{"compound": "Mg3TeSe2", "space_group": "Cc", "method": "r2SCAN+rVV10", "number of 5s electrons per tellurium atom in filled states": 1.9, "occupied Te 5s band center relative to the valence band maximum [eV]": -9.68, "number of 5p electrons per tellurium atom in filled states": 5.4, "occupied Te 5p band center relative to the valence band maximum [eV]": -1.11, "number of 4p electrons per selenium atom in filled states": 5.4, "occupied Se 4p band center relative to the valence band maximum [eV]": -1.83}